Computed values

HSE06 predicts that an N dangling bond (backed by two Ga and one Al) near the interface of Si3N4 on the polar faces of Al0.25Ga0.75N (0.8 Å into the Al0.25Ga0.75N from interface 2, the N face, (000-1), of Al0.25Ga0.75N against Si3N4, total charge +1, reaction: N-H + H on an anion → bare N + H2) (remark: one path at one site in one model; an end point may not be fully relaxed; more than one step, with one saddle converged; the path dips below its start; a lower spin state wasn't relaxed; not checked against measurements) has an activation energy of the forward reaction of 5.98 eV. HSE06 predicts that a near-interface Si dangling bond backed by three O, SiO2 on Si(001) (3.1 Å into the amorphous SiO2 from interface 1, total charge +1, reaction: Si-H + H on an anion → bare Si + H2) (remark: one path at one site in one model; the H2 is bound to the site; this method missed its lab check) has an activation energy of the forward reaction of 1.15 eV, a backward barrier of 0.22 eV and a total-energy change from initial to final state of 0.92 eV. RPBE gives a dangling bond on an N atom bonded to two Si, near Si3N4/polar-GaN interfaces (1.8 Å into the amorphous Si3N4 from interface 2, the N face, (000-1), of GaN against Si3N4, total charge 0, reaction: N-H → bare N + H on a nearby anion) (remark: one path at one site in one model; not checked against measurements) an activation energy of the forward reaction of 0.99 eV, a backward barrier of 0.89 eV and a total-energy change from initial to final state of 0.09 eV. r2SCAN predicts that near-interface regular Al–O bond, a-Al2O3 on a-InGaZn4O7 (1.3 Å into the amorphous Al2O3 from interface 2, total charge 0, reaction: among the atoms of Al-O + HF, a step that breaks Ga-O, In-O, Zn-F, Zn-O, O-Al, O-H, Al-O and Al-O and forms In-O, Zn-O, O-Al, O-H, O-Al, Al-O, Al-F and Al-F) (remark: one path at one site in one model; a more direct path may be much lower; more than one step, with one saddle converged; not checked against measurements) has an activation energy of the forward reaction of 1.78 eV and a backward barrier of 1.37 eV. HSE06 gives a regular Si-O bond near the interface of Si4O5N2 on Si(001) (0.7 Å into the Si from interface 1, total charge 0, reaction: Si-O + H2 → Si-H + H-O) (remark: one path at one site in one model; not checked against measurements) an activation energy of the forward reaction of 1.16 eV, a backward barrier of 1.37 eV and a total-energy change from initial to final state of -0.21 eV. r2SCAN predicts that the Si_3≡Si• defect near the interface of SiO2 on Si-strained Si0.75Ge0.25(001) (0.8 Å into the Si0.75Ge0.25 from interface 2, total charge 0, reaction: Si-H → H in one of that atom's back bonds) (remark: one path at one site in one model; the same calculation in HSE06 missed its lab check) has an activation energy of the forward reaction of 1.68 eV, a backward barrier of 0.27 eV and a total-energy change from initial to final state of 1.41 eV. r2SCAN+rVV10 predicts that a Si dangling bond (backed by three C) near the interface of SiO2 on the polar faces of 4H-SiC (0.8 Å into the 4H-SiC from interface 1, the Si face, (0001), of 4H-SiC against SiO2, total charge 0, reaction: Si-H + HCl → Si-Cl + H2) (remark: one path at one site in one model; not checked against measurements) has an activation energy of the forward reaction of 1.39 eV, a backward barrier of 1.21 eV and a total-energy change from initial to final state of 0.19 eV. HSE06 predicts that a regular O atom near the interface of HfO2/SiO2 on Si(001) (2.2 Å into the amorphous SiO2 from interface 4, the lower (001) face of Si against SiO2, total charge +1, reaction: H in a bond of the channel → H on the interface's O) (remark: one path at one site in one model; not checked against measurements) has an activation energy of the forward reaction of 1.14 eV, a backward barrier of 1.26 eV and a total-energy change from initial to final state of -0.12 eV.